Within r2SCAN+U, K$_2$CoCl$_2$F$_2$ (C2/m) is found to have an electric field gradient (EFG) V$_{zz}$ at fluorine nuclei of 6.77 ×10²¹ V/m² and an EFG asymmetry (F) of 0.45.
Within r2SCAN+U, NaNpSn$_2$I$_8$ (P2/m) is found to have an electric field gradient (EFG) V$_{zz}$ at sodium nuclei of 0.44 ×10²¹ V/m², an EFG asymmetry (Na) of 0.03, a Na quadrupolar coupling magnitude of 1.11 MHz, a max. NQR freq. (Na) of 0.555 MHz, an electric field gradient (EFG) V$_{zz}$ at tin nuclei of 3.39 ×10²¹ V/m² and an EFG asymmetry (Sn) of 0.73.
La$_6$Zn$_2$C (P2$_1$/c) was studied in DFT (r2SCAN), where its electric field gradient (EFG) V$_{zz}$ at zinc nuclei equals 3.13 ×10²¹ V/m², its EFG asymmetry (Zn) equals 0.27, its Zn quadrupolar coupling magnitude equals 9.23 MHz, its max. NQR freq. (Zn) equals 2.73 MHz, its electric field gradient (EFG) V$_{zz}$ at carbon nuclei equals 0.15 ×10²¹ V/m² and its EFG asymmetry (C) equals 0.79.
Tl$_3$In$_3$CrBr$_8$ (C2/m) was studied in r2SCAN+U+rVV10, where its electric field gradient (EFG) V$_{zz}$ at chromium nuclei equals -7.29 ×10²¹ V/m², its EFG asymmetry (Cr) equals 0.01, its Cr quadrupolar coupling magnitude equals 26.5 MHz and its max. NQR freq. (Cr) equals 13.2 MHz.
Ca$_2$Cu$_2$Si$_3$ (Cmcm) was studied in DFT (r2SCAN), where its electric field gradient (EFG) V$_{zz}$ at copper nuclei equals -1.92 ×10²¹ V/m², its EFG asymmetry (Cu) equals 0.87, its Cu quadrupolar coupling magnitude equals 10.2 MHz and its max. NQR freq. (Cu) equals 5.70 MHz.
Within r2SCAN+rVV10, ruthenium(IV) bromide (P2/m) is found to have an electric field gradient (EFG) V$_{zz}$ at ruthenium nuclei of 6.34 ×10²¹ V/m², an EFG asymmetry (Ru) of 0.43, a Ru quadrupolar coupling magnitude of 70.5 MHz and a max. NQR freq. (Ru) of 20.5 MHz.
Within DFT (r2SCAN), ordered Ba$_{2.5}$Ca$_{0.5}$Ag$_2$ (C2/m) is found to have an electric field gradient (EFG) V$_{zz}$ at calcium nuclei of 3.79 ×10²¹ V/m², an EFG asymmetry (Ca) of 0.37, a Ca quadrupolar coupling magnitude of 3.74 MHz and a max. NQR freq. (Ca) of 0.790 MHz.
ZrSnPo (P4/nmm) was studied in r2SCAN+rVV10, where its electric field gradient (EFG) V$_{zz}$ at polonium nuclei equals -2.87 ×10²¹ V/m² and its EFG asymmetry (Po) equals 0.00.
ZnBeTe$_2$ (Pmn2$_1$) was studied in r2SCAN+rVV10, where its electric field gradient (EFG) V$_{zz}$ at zinc nuclei equals -0.63 ×10²¹ V/m², its EFG asymmetry (Zn) equals 0.14, its Zn quadrupolar coupling magnitude equals 1.85 MHz, its max. NQR freq. (Zn) equals 0.554 MHz, its electric field gradient (EFG) V$_{zz}$ at beryllium nuclei equals -0.034 ×10²¹ V/m² and its EFG asymmetry (Be) equals 0.59.
Within r2SCAN+U, AgCoF3 (R-3c) is found to have an electric field gradient (EFG) V$_{zz}$ at fluorine nuclei of 6.33 ×10²¹ V/m² and an EFG asymmetry (F) of 0.29.
Rb$_3$Sr$_2$BiO$_6$ (C2/m) was studied in DFT (r2SCAN), where its electric field gradient (EFG) V$_{zz}$ at strontium nuclei equals 9.59 ×10²¹ V/m², its EFG asymmetry (Sr) equals 0.04, its Sr quadrupolar coupling magnitude equals 70.7 MHz, its max. NQR freq. (Sr) equals 11.8 MHz, its electric field gradient (EFG) V$_{zz}$ at bismuth nuclei equals 4.85 ×10²¹ V/m² and its EFG asymmetry (Bi) equals 0.19.
Within DFT (r2SCAN), Sr2CaYS4 (P2/m) is found to have an electric field gradient (EFG) V$_{zz}$ at calcium nuclei of 0.49 ×10²¹ V/m², an EFG asymmetry (Ca) of 0.02, a Ca quadrupolar coupling magnitude of 0.487 MHz, a max. NQR freq. (Ca) of 0.104 MHz, an electric field gradient (EFG) V$_{zz}$ at yttrium nuclei of 0.81 ×10²¹ V/m² and an EFG asymmetry (Y) of 0.56.
Within r2SCAN+rVV10, SrSnO$_2$ (Pmmn) is found to have an electric field gradient (EFG) V$_{zz}$ at strontium nuclei of 7.03 ×10²¹ V/m², an EFG asymmetry (Sr) of 0.22, a Sr quadrupolar coupling magnitude of 51.8 MHz, a max. NQR freq. (Sr) of 8.61 MHz, an electric field gradient (EFG) V$_{zz}$ at tin nuclei of 41.6 ×10²¹ V/m² and an EFG asymmetry (Sn) of 0.62.
Within r2SCAN+rVV10, LaAuTeS (Pbcm) is found to have an electric field gradient (EFG) V$_{zz}$ at lanthanum nuclei of -5.03 ×10²¹ V/m², an EFG asymmetry (La) of 0.22, a La quadrupolar coupling magnitude of 25.0 MHz, a max. NQR freq. (La) of 5.34 MHz, an electric field gradient (EFG) V$_{zz}$ at tellurium nuclei of 26.1 ×10²¹ V/m² and an EFG asymmetry (Te) of 0.99.
Within r2SCAN+rVV10, RbSnICl$_2$ (P2$_1$/m) is found to have an electric field gradient (EFG) V$_{zz}$ at iodine nuclei of 37.9 ×10²¹ V/m², an EFG asymmetry (I) of 0.17, an I quadrupolar coupling magnitude of 631 MHz, a max. NQR freq. (I) of 188 MHz, an electric field gradient (EFG) V$_{zz}$ at chlorine nuclei of 12.5 ×10²¹ V/m² and an EFG asymmetry (Cl) of 0.06.
Within DFT (r2SCAN), NdAgPb (P63mc) is found to have an electric field gradient (EFG) V$_{zz}$ at silver nuclei of 2.32 ×10²¹ V/m², an EFG asymmetry (Ag) of 0.00, an electric field gradient (EFG) V$_{zz}$ at lead nuclei of 13.3 ×10²¹ V/m² and an EFG asymmetry (Pb) of 0.00.
Y6MnSn2S14 (P3) was studied in DFT (r2SCAN), where its electric field gradient (EFG) V$_{zz}$ at manganese nuclei equals -0.25 ×10²¹ V/m², its EFG asymmetry (Mn) equals 0.00, its Mn quadrupolar coupling magnitude equals 2.00 MHz and its max. NQR freq. (Mn) equals 0.600 MHz.
Cs$_2$Cu$_3$ZrF$_{12}$ (P2$_1$/m) was studied in r2SCAN+U, where its electric field gradient (EFG) V$_{zz}$ at zirconium nuclei equals 5.37 ×10²¹ V/m², its EFG asymmetry (Zr) equals 0.07, its Zr quadrupolar coupling magnitude equals 22.9 MHz and its max. NQR freq. (Zr) equals 6.85 MHz.
Ba6RhIr (C2/m) was studied in r2SCAN+rVV10, where its electric field gradient (EFG) V$_{zz}$ at rhodium nuclei equals 1.68 ×10²¹ V/m² and its EFG asymmetry (Rh) equals 0.49.
Within r2SCAN+rVV10, Rb$_2$LiNbTe$_4$ (Fddd) is found to have an electric field gradient (EFG) V$_{zz}$ at rubidium nuclei of -2.30 ×10²¹ V/m², an EFG asymmetry (Rb) of 0.99, a Rb quadrupolar coupling magnitude of 7.42 MHz, a max. NQR freq. (Rb) of 4.28 MHz, an electric field gradient (EFG) V$_{zz}$ at lithium nuclei of -0.061 ×10²¹ V/m² and an EFG asymmetry (Li) of 0.27.
Within r2SCAN+U, NiCrAsO6 (P42nm) is found to have an electric field gradient (EFG) V$_{zz}$ at nickel nuclei of 0.76 ×10²¹ V/m², an EFG asymmetry (Ni) of 0.04, a Ni quadrupolar coupling magnitude of 2.97 MHz, a max. NQR freq. (Ni) of 1.49 MHz, an electric field gradient (EFG) V$_{zz}$ at chromium nuclei of -6.91 ×10²¹ V/m² and an EFG asymmetry (Cr) of 0.11.
Within DFT (r2SCAN), MnRh4AuGa2 (P4/mmm) is found to have an electric field gradient (EFG) V$_{zz}$ at manganese nuclei of -0.32 ×10²¹ V/m², an EFG asymmetry (Mn) of 0.00, a Mn quadrupolar coupling magnitude of 2.55 MHz, a max. NQR freq. (Mn) of 0.766 MHz, an electric field gradient (EFG) V$_{zz}$ at rhodium nuclei of -2.36 ×10²¹ V/m² and an EFG asymmetry (Rh) of 0.49.
CaRh$_2$Zn$_2$B (P4/mmm) was studied in DFT (r2SCAN), where its electric field gradient (EFG) V$_{zz}$ at calcium nuclei equals -1.87 ×10²¹ V/m², its EFG asymmetry (Ca) equals 0.00, its Ca quadrupolar coupling magnitude equals 1.84 MHz, its max. NQR freq. (Ca) equals 0.395 MHz, its electric field gradient (EFG) V$_{zz}$ at rhodium nuclei equals -3.94 ×10²¹ V/m² and its EFG asymmetry (Rh) equals 0.96.
Within DFT (r2SCAN), Sr2Pd3Sn (R-3m) is found to have an electric field gradient (EFG) V$_{zz}$ at strontium nuclei of 2.53 ×10²¹ V/m², an EFG asymmetry (Sr) of 0.00, a Sr quadrupolar coupling magnitude of 18.6 MHz, a max. NQR freq. (Sr) of 3.11 MHz, an electric field gradient (EFG) V$_{zz}$ at palladium nuclei of -7.33 ×10²¹ V/m² and an EFG asymmetry (Pd) of 0.20.